DFT results

bare, unpassivated NiSi(010) (space group No. 62, Pnma setting, b shortest), surface Ni atom (bonded to H and 4 Si, and to Ge of the adsorbate; 0.1 Å above the adsorbate-free surface's top heavy atom) beside reacted GeH4 (split into GeH3 (on Ni and Si) and H (on Si)), surface coverage 0.89 nm⁻² / PBEsol ΔSCF on r2SCAN+rVV10 geometries (remark: its lab check passed, but had no case like this; the thin slab distorts; the surface is metastable, as it has a lower form; other products may be lower) / Ni 2p3/2 binding energy shift relative to the substrate peak -0.50 eV
gaseous MoHI3 / ωB97X-D3(BJ) / μ$_{tot}$ 0.47 D
gaseous TiF4(PH3)⁺, doublet, in loosely held pieces, cation of: tetrafluoro(phosphine)titanium / ωB97X-D3(BJ) / shortest titanium–fluorine distance 1.723 angstrom / distance between Ti and P 4.206 angstrom
YNi4B in P6/mmm / r2SCAN + SOC + Boltzmann transport (remark: the same calculation in r2SCAN missed its lab check) / phonon-limited electrical resistivity along a at 373 K 37.7 micro-ohm cm / ρ$_{ph}$ along the c axis at 373 K 13.0 micro-ohm cm / directionally averaged electron-phonon resistivity at 373 K 23.1 micro-ohm cm
nickel monoaluminide (NiAl) in Pm-3m, stretched along [100] with all other stress components relaxed to a constant 8 GPa hydrostatic pressure, stress and strain in excess of their hydrostatic values / DFT (r2SCAN) (remark: past the first instability in r2SCAN) / lateral strain in the [010] direction at 55% elongation -12.0 % / lateral strain in the [010] direction at 57.5% elongation -12.1 % / lateral strain in the [010] direction at 60% elongation -12.2 % / lateral strain in the [010] direction at 62.5% elongation -12.3 % / lateral strain in the [010] direction at 65% elongation -12.4 % / lateral strain in the [010] direction at 67.5% elongation -12.6 %
loss of one H atom from adsorbed NH$_{3}$ to the Mo(110) surface, leaving NH$_{2}$* and H*, at a bromine precoverage of 6.2 atoms per nm², cell cross-section 1.12 nm^2 / RPBE//rev-vdW-DF2 / E$_{a}$ from the adsorbed reactant 1.13 eV / activation barrier for the back reaction starting from separately adsorbed products 1.57 eV / change in transition-state energy from the clean surface, with both energies relative to the gas 0.35 eV
isolated Si⁰–Lu⁰ atom pair, lowest-energy state found, classical scattering from the repulsive branch, as a function of c.m. collision energy / scalar-relativistic LDA (remark: not checked against measurements) / cross section for momentum transfer at an energy of 100 eV 3.87 Å² / cross section for momentum transfer at an energy of 300 eV 2.36 Å² / cross section for momentum transfer at an energy of 1000 eV 1.21 Å² / cross section for momentum transfer at an energy of 3000 eV 0.618 Å²
a-SiO$_{2}$ slab with 4.1 surface OH per nm², reaction [CHO2]* + Mo(CO)6 → [CHO2]Mo(CO)5* + CO at a full inhibitor layer of HCOOH (bound by HCOOH + OH* → CHO2* + H2O; 4.1 per nm²), simulation cell cross-section 1.45 nm² / HSE06-D3(BJ)//r2SCAN+rVV10 (remark: not checked against measurements; from a constrained structure, not a true saddle; one patch of a glass that a learned potential made; the slab has a lower form) / ΔE$_{TS}$ (vs. separated reactants) 0.84 eV / activation energy from the adsorbed state 1.44 eV
alpha-Al2O3 in R-3c, Ba on Al's site, charge -1, Ba relaxed off the site, no free-carrier scattering, 1e20 defects/cm³, averaged over directions / r2SCAN + T-matrix and Boltzmann transport (remark: this method missed its lab check on dopants that give free carriers; the defect's scattering is probably a little low) / κ$_{lat}$ at 300 K with the defect modeled as a pure force-constant perturbation 31.8 W/m·K
gas-phase dissociative ionization e⁻ + Ga(OEt) → Ga⁺ + OEt + 2 e⁻ / CCSD(T)//ωB97X-D3(BJ) (remark: not checked against measurements; a structure keeps a stray imaginary mode) / thermochemical threshold at 0 K 10.11 eV
regular Si-O bond near the interface of SiO2 on Si0.75Ge0.25(001) strained to Si, 0.6 Å into the Si0.75Ge0.25 from interface 1, total charge 0, reaction: Si-O + H2 → Si-H + H-O / r2SCAN + transition-state theory with a kT/h prefactor (remark: one path at one site in one model; the reactants have a lower arrangement; not checked against measurements) / log10(k$_{f}$/s⁻¹) with zero-point energy correction at 125 °C -16.7 / log10(k$_{f}$/s⁻¹) with zero-point energy correction at 400 °C -4.4
amorphous In-Ga-Zn oxide (In:Ga:Zn = 1:4:1), O atom (bonded to 2 In and 1 Ga; 3.84 Å from the defect) at interstitial H (charge -1; as a hydroxyl; nearest metals Ga at 2.4 Å, Ga at 2.4 Å, Ga at 2.5 Å, In at 2.7 Å and In at 2.9 Å) / HSE06 on r2SCAN geometries (remark: such values missed their lab check; a learned potential made the glass; metals trap two of the electrons, and in HSE06 such forms are almost never as stable as charge +1; includes a lasting rearrangement of the glass) / ¹⁷O quadrupolar coupling constant C_Q 4.56 MHz
amorphous In-Ga-Zn oxide (In:Ga:Zn = 1:3:2), Zn atom (bonded to 3 O and 1 H; to 4 O without the defect; 1.71 Å from the defect) at an O vacancy holding two H (charge 0; as two H on metals; the missing O was bonded to 2 Ga and 1 Zn; nearest metals Ga at 1.9 Å, Ga at 2.0 Å, Zn at 2.2 Å, Ga at 3.1 Å and Ga at 3.2 Å) / HSE06 on r2SCAN geometries (remark: such values missed their lab check; a learned potential made the glass) / electric quadrupole interaction constant C_Q(⁶⁷Zn) 20.0 MHz
pyrrole adsorbed on bare Ge(100), with buckled dimers (p(2×2)), molecular adsorption, coverage 0.78 nm⁻² / RPBE-D3//r2SCAN+rVV10 (remark: the same calculation in r2SCAN+rVV10 missed its lab check) / E$_{ad}$ (negative values indicate attraction to the surface) -0.72 eV
amorphous InGaZnO$_{4}$, O atom (of a hydroxyl; neighbours Ga at 1.85 Å (which has 4 O), Ga at 2.01 Å (6 O); H at 1.006 Å; 1.01 Å from the defect) at interstitial H (charge -1; as a hydroxyl; nearest metals Ga at 2.2 Å, Ga at 2.5 Å, Ga at 2.7 Å, Zn at 2.8 Å and In at 3.0 Å) / HSE06 on r2SCAN geometries (remark: such values missed their lab check; a learned potential made the glass; metals trap two of the electrons, and in HSE06 such forms are almost never as stable as charge +1; includes a lasting rearrangement of the glass) / ¹⁷O quadrupolar coupling constant C_Q 5.85 MHz / quadrupolar asymmetry parameter η$_{Q}$ 0.18
amorphous oxide of Ga and Zn in the atomic ratio 1:1, Ga atom (neighbours O at 1.85, 1.86, 1.87 and 1.88 Å; nearest metal Zn at 3.00 Å; 4.25 Å from the defect) at an O vacancy (charge +1; the missing O was bonded to 2 Ga and 2 Zn; nearest metals Ga at 1.7 Å, Zn at 2.0 Å, Ga at 2.5 Å, Zn at 2.7 Å and Zn at 2.9 Å) / HSE06 on r2SCAN geometries (remark: not checked against measurements; a learned potential made the glass; this method's Ga and In couplings were 30 to 70% too small in two measured radicals; the isotropic part lacks core polarization; this form is never the stable one in HSE06) / a$_{iso}$ for ⁶⁹Ga 106 MHz / smallest-magnitude ⁶⁹Ga A-tensor principal value 102 MHz / ⁶⁹Ga hyperfine principal value (intermediate in magnitude) 102 MHz / largest-magnitude principal value of the ⁶⁹Ga hyperfine tensor 115 MHz
fluorine-on-oxygen substitutional defect in amorphous indium-gallium-zinc oxide (In:Ga:Zn molar ratio of 10:1:1), charge -1, as a fluoride ion, with two electrons trapped near it, with F bonded to Ga at 1.91 Å, In at 2.28 Å, In at 2.35 Å / DFT (r2SCAN) (remark: a learned potential made the glass; in a larger cell the conduction band may take its electrons) / highest harmonic wavenumber of the defect with the host atoms frozen 435 cm^-1 / Bader charge on that F atom -0.81 e
4H-carborundum in P6$_{3}$mc, Fe$_{\mathrm{Si}}$ defect, 4H polytype, charge -1, spin 5/2, on the hexagonal site of Si, about C3v symmetry, nucleus: C with 4 Si at 1.88 to 1.89 Å, 4.76 Å from the atom with the most spin, mean of 3 alike / hybrid DFT (HSE06) / smallest-magnitude principal component of the carbon-13 HFC tensor 1.51 MHz / ¹³C hyperfine tensor eigenvalue with the second-largest absolute value 1.54 MHz / largest-magnitude principal value of the ¹³C hyperfine tensor 2.79 MHz / core-polarization contribution to the ¹³C isotropic hyperfine coupling constant -0.25 MHz
the aqueous cleavage of the Si-N bond of Si(NH2)3-N(SiH3)2 (a cluster model of silicon nitride) by NH2OH (by its O), 3 further explicit waters, etchant at 1 mol/L, associative path / ωB97M-V/SMD//B3LYP-D4 (remark: this method missed its lab check; the change with temperature is unreliable; ωB97M-V's Si-N barriers are far below those from measured etch rates) / largest free energy barrier at 80 °C measured from the reactants or any preceding minimum 82.1 kJ mol⁻¹ / base-10 logarithm of the per-bond Eyring rate in s⁻¹ at 80 °C and an etchant concentration of 1 mol L⁻¹ 0.7
HF adsorbed on the clean, buckled-dimer Si(100)-p(2×2) surface, coverage 0.85 per nm², reacted: split into F (on Si) and H (on Si), 1 F-H bond opened / ωB97M-V//r2SCAN+rVV10 (remark: the same calculation in r2SCAN+rVV10 missed its lab check; other products may be lower) / adsorption energy of the reacted state relative to the gas-phase molecule (negative if exothermic) -3.17 eV
product complex of the gas-phase ligand exchange Ti(N(CH3)2)4 + AlCl3 → Ti(N(CH3)2)3Cl + Al(N(CH3)2)Cl2, singlet spin state / r2SCAN-D4//ωB97X-D3(BJ) (remark: not checked against measurements) / enthalpy at 298 K with respect to the infinitely separated reactants -186.2 kJ mol⁻¹
amorphous indium gallium zinc oxide with an atomic ratio of In:Ga:Zn = 2:1:1, In atom (neighbours O at 2.10, 2.13, 2.15, 2.22 and 2.23 Å; nearest metal Ga at 2.99 Å; 4.42 Å from the defect) at an O vacancy (charge +1; the missing O was bonded to 3 In; nearest metals In at 1.8 Å, In at 2.1 Å, In at 2.3 Å, In at 3.1 Å and Ga at 3.3 Å) / DFT (r2SCAN) (remark: not checked against measurements; a learned potential made the glass; it may ionize in a larger cell; this method's Ga and In couplings were 30 to 70% too small in two measured radicals; the isotropic part lacks core polarization; this form is never the stable one in HSE06) / ¹¹⁵In hyperfine tensor average (A$_{xx}$ + A$_{yy}$ + A$_{zz}$)/3 342 MHz / ¹¹⁵In HFCC (smallest-magnitude principal component) 335 MHz / principal value of A(¹¹⁵In) with the second-largest magnitude 335 MHz / ¹¹⁵In A-tensor principal value (largest by absolute value) 355 MHz
RuCp2 adsorbed on Si0.5Ge0.5(100)-(2×1), with one Cl on each dimer atom, molecular adsorption, coverage 0.82 nm⁻² / r2SCAN+rVV10 (remark: the gap nearly closes, so it's sensitive to the cell and method; one random arrangement of the alloy) / total Bader charge summed over the adsorbate atoms, net of nuclear charge 0.06 e / adsorption-induced vacuum level shift -0.30 eV
the gas-phase reaction AlHBr2 → AlHBr + Br / ωB97M-V//PBE0-D3(BJ) (remark: not checked against measurements) / BDE at 298 K 418.4 kJ mol⁻¹ / reaction Gibbs free energy at 298 K and 1 bar 378 kJ mol⁻¹ / reaction Gibbs free energy at 500 K and 1 bar 351 kJ mol⁻¹ / reaction Gibbs free energy at 700 K and 1 bar 324 kJ mol⁻¹
lone copper adatom at a B step on Cu(111) whose edge has silver in every second site / RPBE (remark: the same calculation in r2SCAN+rVV10 missed its lab check on barriers; the adatom is metastable, as it's lower once it enters or rearranges the surface; the added element's arrangement is assumed) / E$_{a}$ for hopping on the upper terrace 0.061 eV / migration barrier along the step bottom, by hopping 0.464 eV / E$_{a}$ for step descent by hopping (initial state at the upper step edge) 0.555 eV / ΔE$_{ES}$ for the hopping mechanism, E$_{TS}$(descent) − E$_{TS}$(terrace) 0.430 eV / activation energy for step descent via the exchange mechanism, starting at the upper edge 0.123 eV / E$_{ES}$ (exchange), descent saddle relative to terrace saddle -0.001 eV
SiO2 on the polar faces of 4H-SiC (model 4), model's 78 Si atoms bonded to four C in the 4H-SiC in a stack / PBEsol on HSE06 geometries (remark: atoms' shifts narrowly missed their lab check; one small model of the interface; the frozen core made Si's shifts 12% too large in test molecules) / mean initial-state Si 2p binding-energy shift (relative to the mean line inside the 4H-SiC) 0.00 eV / lowest initial-state Si 2p binding-energy shift (relative to the mean line inside the 4H-SiC) -0.34 eV / highest initial-state Si 2p binding-energy shift (relative to the mean line inside the 4H-SiC) 0.35 eV
CH$_{2}$CC(a) → CHCC(a) + H(a) on the Ir(211) facet / harmonic transition-state theory on RPBE//rev-vdW-DF2 / log10 of the forward rate constant in s⁻¹ at 200 °C 1.9 / log10 of the forward rate constant in s⁻¹ at 300 °C 4.0 / log10 of the forward rate constant in s⁻¹ at 400 °C 5.4 / base-10 logarithm of the per-site reverse rate constant in s⁻¹ at 300 °C and unit coverages 5.6
gas-phase DI process e⁻ + IrF(CO) → 2e⁻ + IrF⁺ + CO / CCSD(T)//ωB97X-D3(BJ) (remark: not checked against measurements) / thermochemical threshold at 0 K 12.14 eV
freestanding (010)-oriented HfO$_{2}$ thin film 6 cation layers thick, cut from the ferroelectric orthorhombic Pca2_1 phase, polar c axis, 2 NH substituting for O per face in a 26 Å² surface cell / r2SCAN+rVV10 (remark: not checked against measurements) / out-of-plane distance between metal-ion layers 1 and 2, numbered from each free surface and averaged over the two 2.351 angstrom / out-of-plane distance between metal-ion layers 2 and 3, numbered from each free surface and averaged over the two 2.687 angstrom / out-of-plane distance between metal-ion layers 3 and 4, numbered from each free surface and averaged over the two 2.332 angstrom
gaseous ZrCl2(NEtMe)⁻, singlet, anion of: dichloro(ethylmethylamido)zirconium / ωB97X-D3(BJ) / Zr partial atomic charge (Hirshfeld) 0.02 e / Hirshfeld partial charge on each chlorine atom -0.34 e / q$_{Hirshfeld}$(NEtMe) -0.33 e
amorphous Al2O3 on amorphous InGaZn4O7, O atom (bonded to 1 Al at 1.78 Å, 1 Ga at 1.84 Å and 1 Zn at 2.03 Å; 3.4 Å from the defect's centre; 1.2 Å into the amorphous InGaZn4O7 from the interface) at an O vacancy with added NH (charge 0; at the interface) in a stack / PBEsol ΔSCF on HSE06 geometries (remark: atoms' shifts narrowly missed their lab check; one small model of the interface; includes a wider rearrangement of the stack; atoms move off their sites) / O 1s CLS vs. mean BE inside defect-free a-InGaZn$_{4}$O$_{7}$ -0.15 eV / O 1s core-level shift in the initial-state approximation, relative to the average for atoms inside the amorphous InGaZn$_{4}$O$_{7}$ in the absence of the defect -0.80 eV / core-hole relaxation contribution to the O 1s chemical shift vs. the defect-free a-InGaZn$_{4}$O$_{7}$ interior average 0.65 eV
reaction HSCH$_{2}$CH$_{2}$SH(g) → 2 CH$_{2}$SH(g), parent molecule: 1,2-ethanedithiol / PBE0-D3(BJ)//ωB97X-D3(BJ) (remark: not checked against measurements) / bond strength (BDE, 0 K) 3.16 eV